[HSE06 on r2SCAN geometries] amorphous In-Ga-Zn-O (In:Ga:Zn = 1:3:6), Zn atom (neighbours O at 2.00, 2.04 and 2.10 Å; H at 1.64 Å; nearest metal Zn at 2.62 Å; 1.64 Å from the defect) at interstitial H (charge -1; as H on metal; nearest metals Zn at 1.6 Å, Zn at 1.7 Å, Zn at 2.9 Å, Zn at 3.1 Å and Zn at 3.2 Å) (remark: such values missed their lab check; a learned potential made the glass; usually not the lowest form at this charge; includes a lasting rearrangement of the glass): ⁶⁷Zn NQCC (C_Q) = -26.4 MHz, quadrupolar asymmetry parameter η_Q = 0.71
[LAK on r2SCAN geometries] a-Ga-Zn-O (cation ratio Ga:Zn = 1:2), Zn atom (bonded to 3 O; to 4 O without the defect; 1.85 Å from the defect) at an O vacancy with one H 3.9 Å away (charge -1; as H on metal; the missing O was bonded to 1 Ga and 3 Zn; the metals nearest to the vacant site are Zn at 1.5 Å, Zn at 1.6 Å, Zn at 1.8 Å, Zn at 2.0 Å and Zn at 3.3 Å) (remark: such values missed their lab check; a learned potential made the glass; metals trap two of the electrons, and in HSE06 such forms are almost never as stable as charge +1; the sign means little, as η is near 1): ⁶⁷Zn NQCC (C_Q) = -19.8 MHz
[HSE06 on r2SCAN geometries] a-Ga-Zn-O (cation ratio Ga:Zn = 1:1), Zn atom (bonded to 4 O; 3.53 Å from the defect) (the lower in coupling of 2 such) at an O vacancy holding one H (charge -1; as H on metal; the missing O was bonded to 2 Ga and 1 Zn; nearest metals Ga at 1.7 Å, Ga at 2.0 Å, Zn at 2.2 Å, Ga at 3.6 Å and Ga at 3.6 Å) (remark: such values missed their lab check; a learned potential made the glass; metals trap two of the electrons): ⁶⁷Zn NQCC (C_Q) = 10.0 MHz
[HSE06 on r2SCAN geometries] amorphous In-Ga-Zn-O (In:Ga:Zn = 1:1:2), Zn atom (bonded to 4 O; 2.82 Å from the defect) at interstitial H (charge -1; as H on metal; nearest metals Ga at 1.7 Å, Zn at 2.2 Å, In at 2.2 Å, Zn at 2.8 Å and In at 3.1 Å) (remark: such values missed their lab check; a learned potential made the glass; usually not the lowest form at this charge): ⁶⁷Zn NQCC (C_Q) = 13.4 MHz
[LAK on r2SCAN geometries] a-Ga-Zn-O (cation ratio Ga:Zn = 1:5), Zn atom (bonded to 4 O at 1.96 to 2.01 Å) (the lower in coupling of 2 such), defect-free, melt-quenched sample 7 (remark: such values missed their lab check; a learned potential made the glass): ⁶⁷Zn NQCC (C_Q) = -11.2 MHz
[LAK on r2SCAN geometries] amorphous In-Ga-Zn-O (In:Ga:Zn = 3:1:1), Zn atom (bonded to 3 O at 1.88 to 1.93 Å), defect-free, melt-quenched sample 6 (remark: such values missed their lab check; a learned potential made the glass): ⁶⁷Zn NQCC (C_Q) = 51.9 MHz
[LAK on r2SCAN geometries] amorphous In-Ga-Zn-O (In:Ga:Zn = 5:1:6), Zn atom (bonded to 4 O; 3.96 Å from the defect) at an O vacancy holding one H (charge +1; as H on metal; the missing O was bonded to 2 In and 2 Zn; nearest metals In at 1.8 Å, In at 2.1 Å, Zn at 2.4 Å, Zn at 2.7 Å and Zn at 2.9 Å) (remark: such values missed their lab check; a learned potential made the glass; includes a lasting rearrangement of the glass): ⁶⁷Zn NQCC (C_Q) = -9.1 MHz
[LAK on r2SCAN geometries] amorphous In-Ga-Zn-O (In:Ga:Zn = 2:1:2), Zn atom (bonded to 4 O at 1.94 to 2.05 Å) (the lower in coupling of 2 such), defect-free, melt-quenched sample 5 (remark: such values missed their lab check; a learned potential made the glass): ⁶⁷Zn NQCC (C_Q) = 13.7 MHz
[LAK on r2SCAN geometries] amorphous Ga-Zn oxide (Ga:Zn = 2:1), Zn atom (bonded to 4 O; 3.48 Å from the defect) at an O vacancy holding one H (charge -1; as H on metal; the missing O was bonded to 3 Ga; nearest metals Ga at 1.2 Å, Ga at 1.8 Å, Ga at 2.8 Å, Ga at 2.9 Å and Zn at 3.5 Å) (remark: such values missed their lab check; a learned potential made the glass; metals trap two of the electrons): ⁶⁷Zn NQCC (C_Q) = 24.3 MHz
[LAK on r2SCAN geometries] amorphous In-Ga-Zn-O (In:Ga:Zn = 1:1:4), Zn atom (bonded to 4 O at 1.93 to 1.97 Å), defect-free, melt-quenched sample 6 (remark: such values missed their lab check; a learned potential made the glass): ⁶⁷Zn NQCC (C_Q) = 6.8 MHz
[HSE06 on r2SCAN geometries] amorphous In-Ga-Zn-O (In:Ga:Zn = 10:1:1), Zn atom (bonded to 5 O; to 4 O without the defect; 2.49 Å from the defect) at interstitial H (charge +1; as a hydroxyl; nearest metals Zn at 2.5 Å, In at 2.7 Å, In at 2.8 Å, In at 2.8 Å and In at 3.4 Å) (remark: such values missed their lab check; a learned potential made the glass): ⁶⁷Zn NQCC (C_Q) = -16.2 MHz
[LAK on r2SCAN geometries] amorphous In-Ga-Zn oxide (In:Ga:Zn = 2:1:3), Zn atom (bonded to 4 O; 3.80 Å from the defect) at an O vacancy holding one H (charge -1; as H on metal; the missing O was bonded to 3 In; nearest metals In at 2.1 Å, In at 2.6 Å, In at 2.6 Å, Ga at 2.6 Å and Ga at 3.1 Å) (remark: such values missed their lab check; a learned potential made the glass; the structure isn't a minimum in HSE06; it may ionize in a larger cell; metals trap two of the electrons, and in HSE06 such forms are almost never as stable as charge +1): ⁶⁷Zn NQCC (C_Q) = -18.0 MHz
[LAK on r2SCAN geometries] amorphous In-Zn oxide (In:Zn = 1:5), Zn atom (bonded to 4 O; 3.45 Å from the defect) at an O vacancy holding one H (charge +1; as H on metal; the missing O was bonded to 1 In and 3 Zn; nearest metals Zn at 2.0 Å, Zn at 2.2 Å, In at 2.6 Å, Zn at 2.7 Å and Zn at 3.2 Å) (remark: such values missed their lab check; a learned potential made the glass): ⁶⁷Zn NQCC (C_Q) = 11.1 MHz
[r2SCAN with semicore states] a-Ga-Zn-O (cation ratio Ga:Zn = 5:1), Zn atom (bonded to 5 O at 1.96 to 2.48 Å), defect-free, melt-quenched sample 6 (remark: such values missed their lab check; a learned potential made the glass): ⁶⁷Zn NQCC (C_Q) = 19.9 MHz
[LAK on r2SCAN geometries] amorphous In-Zn oxide (In:Zn = 1:2), Zn atom (with a share of the trapped electrons; neighbours O at 1.87, 2.04 and 2.07 Å; nearest metal Zn at 2.41 Å; 1.91 Å from the defect) at an O vacancy with one H 2.9 Å away (charge -1; as H on metal; the missing O was bonded to 1 In and 3 Zn; the metals nearest to the vacant site are Zn at 1.5 Å, Zn at 1.6 Å, Zn at 1.9 Å, In at 2.7 Å and In at 2.9 Å) (remark: such values missed their lab check; a learned potential made the glass; metals trap two of the electrons, and in HSE06 such forms are almost never as stable as charge +1): ⁶⁷Zn NQCC (C_Q) = -24.9 MHz, quadrupolar asymmetry parameter η_Q = 0.64
[DFT (r2SCAN)] amorphous In-Zn oxide (In:Zn = 1:3), Zn atom (bonded to 4 O; 3.69 Å from the defect) at an O vacancy holding one H (charge +1; as H on metal; the missing O was bonded to 1 In and 3 Zn; nearest metals Zn at 1.7 Å, Zn at 2.2 Å, In at 2.2 Å, Zn at 2.5 Å and Zn at 3.2 Å) (remark: such values missed their lab check; a learned potential made the glass): ⁶⁷Zn NQCC (C_Q) = 17.8 MHz, quadrupolar asymmetry parameter η_Q = 0.39
[DFT (r2SCAN)] amorphous InGaZnO4 (a-InGaZnO4), Zn atom (bonded to 4 O and 1 H; to 4 O without the defect; 2.00 Å from the defect) at an O vacancy with one H 2.2 Å away (charge -1; as H on metal; the missing O was bonded to 1 Ga and 2 Zn; the metals nearest to the vacant site are Zn at 1.6 Å, Ga at 1.7 Å, Zn at 1.7 Å, Zn at 2.7 Å and Zn at 3.3 Å) (remark: such values missed their lab check; a learned potential made the glass; it may ionize in a larger cell; metals trap two of the electrons, and in HSE06 such forms are almost never as stable as charge +1): ⁶⁷Zn NQCC (C_Q) = -24.4 MHz, quadrupolar asymmetry parameter η_Q = 0.50
[HSE06 on r2SCAN geometries] a-In-Zn-O (cation ratio In:Zn = 5:1), Zn atom (neighbours O at 1.92, 1.92 and 1.93 Å; H at 1.70 Å; nearest metal In at 2.97 Å; 1.7 Å from the defect) at interstitial H (charge -1; as H on metal; nearest metals Zn at 1.7 Å, In at 1.9 Å, In at 2.3 Å, In at 3.1 Å and In at 3.4 Å) (remark: such values missed their lab check; a learned potential made the glass; usually not the lowest form at this charge): ⁶⁷Zn NQCC (C_Q) = 19.1 MHz, quadrupolar asymmetry parameter η_Q = 0.26
[DFT (r2SCAN)] amorphous In-Zn oxide (In:Zn = 2:1), Zn atom (bonded to 5 O; to 4 O without the defect; 2.52 Å from the defect) at interstitial H (charge +1; as a hydroxyl; nearest metals Zn at 2.4 Å, In at 2.5 Å, Zn at 2.5 Å, In at 2.9 Å and Zn at 3.1 Å) (remark: such values missed their lab check; a learned potential made the glass): ⁶⁷Zn NQCC (C_Q) = -26.1 MHz, quadrupolar asymmetry parameter η_Q = 0.76
[DFT (r2SCAN)] amorphous In-Ga-Zn-O (In:Ga:Zn = 2:3:1), Zn atom (bonded to 4 O; 3.77 Å from the defect) at an O vacancy (charge 0; the missing O was bonded to 3 In; nearest metals In at 1.8 Å, In at 2.0 Å, In at 2.5 Å, Zn at 3.4 Å and Ga at 3.5 Å) (remark: such values missed their lab check; a learned potential made the glass): ⁶⁷Zn NQCC (C_Q) = 29.7 MHz, quadrupolar asymmetry parameter η_Q = 0.39
[LAK on r2SCAN geometries] amorphous In-Ga-Zn-O (In:Ga:Zn = 3:2:1), Zn atom (bonded to 5 O; 3.12 Å from the defect) at interstitial H (charge -1; as H on metal; nearest metals Zn at 1.7 Å, Zn at 1.8 Å, Ga at 3.1 Å, Zn at 3.1 Å and Ga at 3.2 Å) (remark: such values missed their lab check; a learned potential made the glass; usually not the lowest form at this charge): ⁶⁷Zn NQCC (C_Q) = -7.5 MHz
[LAK on r2SCAN geometries] amorphous In-Ga-Zn oxide (In:Ga:Zn = 1:2:1), Zn atom (bonded to 3 O; 3.60 Å from the defect) at interstitial H (charge -1; as a hydroxyl; nearest metals Zn at 2.5 Å, Zn at 2.5 Å, Ga at 2.6 Å, Ga at 2.6 Å and Ga at 2.9 Å) (remark: such values missed their lab check; a learned potential made the glass; metals trap two of the electrons, and in HSE06 such forms are almost never as stable as charge +1; includes a lasting rearrangement of the glass): ⁶⁷Zn NQCC (C_Q) = 52.2 MHz
[DFT (r2SCAN)] a-In-Zn-O (cation ratio In:Zn = 1:1), Zn atom (bonded to 5 O; 2.56 Å from the defect) at interstitial H (charge +1; as a hydroxyl; nearest metals Zn at 2.3 Å, Zn at 2.3 Å, Zn at 2.6 Å, In at 2.6 Å and In at 2.8 Å) (remark: such values missed their lab check; a learned potential made the glass): ⁶⁷Zn NQCC (C_Q) = 23.4 MHz, quadrupolar asymmetry parameter η_Q = 0.52